DFT results

DFT-PBEsol run on Ag2CuAl4 (P4/mmm, no. 123) (remark: without LO-TO splitting) finished: highest Γ-point phonon frequency = 296 1/cm
PET-MAD-S 1.6 (machine-learned potential) run on SrZn2InGa (I4mm, no. 107) finished: B0 = 53 GPa
optB86b-vdW run on LuAl (Pm-3m, no. 221), ε_[001] = +1.6%, uniaxial (remark: without LO-TO splitting) finished: highest Γ-point phonon frequency = 234 1/cm
DFT (LDA) run on CsNa2RhCl6 (R-3, no. 148), at p = 8 GPa finished: atomic volume = 21 Å³ per atom
DFT-PBEsol run on ScCa2BiO6 (R3) finished: elastic constant C13 = 84.64 GPa, elastic constant C33 = 166.6 GPa, elastic constant C44 = 69.54 GPa, ν_VRH = 0.286, polycrystalline P-wave velocity = 6.368 km s⁻¹, S-wave velocity of the polycrystalline material = 3.485 km s⁻¹
DFT-PBEsol run on ZrZnAl2 (P4/mmm, no. 123) finished: DOS within ~0.2 eV of EF = 0.243 states/eV per atom, average Fermi velocity = 8.346 10⁵ m/s
TPSS run on HfTi5C3 (P31m, no. 157) finished: DOS within ~0.2 eV of EF = 0.749 states/eV per atom
DFT-r2SCAN run on W2Se5O (I4/mmm) finished: atomic volume = 26 Å³ per atom
DFT-PBEsol run on MgZn2AsClI2 (Pm) finished: computed band-gap energy = 1.6 eV
DFT-r2SCAN run on YCuSnSe2S (Cc, no. 9), (100)-plane biaxial strain: +2.4%, cell clamped out of plane finished: ε(0) = 21
DFT-r2SCAN run on DyAg3Ga2 (P6/mmm) finished: highest spin magnetic moment among all atomic sites = 4.582 μ_B
DFT-r2SCAN run on Sn4S5 (I4/m), -1.2% biaxial strain in the (110) plane (remark: without LO-TO splitting) finished: highest Γ-point phonon frequency = 205 1/cm